First-principles data

We ran r2SCAN+rVV10 on a Sb atom (in C5H14OSbSeSi; bonded to O and Se, and to O of the surface) of the adsorbed product of the step O-Sb(OEt)2* + Se(SiMe3)2 → O-Sb(OEt)(Se(SiMe3))* + SiMe3(OEt) (earlier: Sb(OEt)3 binds at O-H and loses OEt as EtOH) on (101) face of alpha-cristobalite SiO$_2$ carrying 4.9 hydroxyls per square nanometre as single silanols (coverage 0.61 per nm²) (remark: the product may have lower forms) and found that its r(Sb-O) is 1.98 Å, its r(Sb-Se) is 2.54 Å, its Sb–O bond length to the surface is 1.95 Å and its height along the surface normal, measured from the adsorbate-free slab's topmost heavy atom is 1.4 Å.